With r2SCAN, we obtain for HfZrCo2 (P4/mmm, #123) a CIE L* of 72, a redness (a*) of 2, a yellowness (b*) of -5 and a CIELAB chroma C* of 6. Calculations on NbVRh6 (P4/mmm, #123) with r2SCAN yield a CIE L* of 87, a redness (a*) of -2, a yellowness (b*) of 1 and a CIELAB chroma C* of 2. Calculations on PdAl4Ge (I41/amd, #141) with r2SCAN yield a CIE L* of 82, a redness (a*) of 0.00, a yellowness (b*) of -5 and a CIELAB chroma C* of 5. With r2SCAN+rVV10, we obtain for Ti2PTe2 (R-3m, #166) a CIE L* of 73, a redness (a*) of 2, a yellowness (b*) of -3 and a CIELAB chroma C* of 4. Calculations on RhSnSb (P21/c, #14) with r2SCAN yield a CIE L* of 76, a redness (a*) of 0.00, a yellowness (b*) of -4 and a CIELAB chroma C* of 4. Calculations on Pd3Bi (I4/mmm, #139) with r2SCAN yield a CIE L* of 82, a redness (a*) of 0.00, a yellowness (b*) of 3 and a CIELAB chroma C* of 3. With r2SCAN, we obtain for Sc2AlB2 (Cmmm) a CIE L* of 73, a redness (a*) of -1, a yellowness (b*) of -1 and a CIELAB chroma C* of 2. With r2SCAN, we obtain for Hf2CoCuSn2 (P3m1, #156) a CIE L* of 75, a redness (a*) of -1, a yellowness (b*) of -1 and a CIELAB chroma C* of 1. Calculations on Rh5Ga2P (Pbam) with r2SCAN yield a CIE L* of 80, a redness (a*) of -2, a yellowness (b*) of 3 and a CIELAB chroma C* of 3. Calculations on BaLaPt8B2 (P6/mmm) with r2SCAN yield a CIE L* of 78, a redness (a*) of 0.00, a yellowness (b*) of 1 and a CIELAB chroma C* of 1. With r2SCAN, we obtain for TiPd3Cu (Cmcm, #63) a CIE L* of 82, a redness (a*) of 0.00, a yellowness (b*) of -1 and a CIELAB chroma C* of 1. With r2SCAN, we obtain for AgTeSe2 (I4/mmm) a CIE L* of 95, a redness (a*) of -1, a yellowness (b*) of 6 and a CIELAB chroma C* of 6.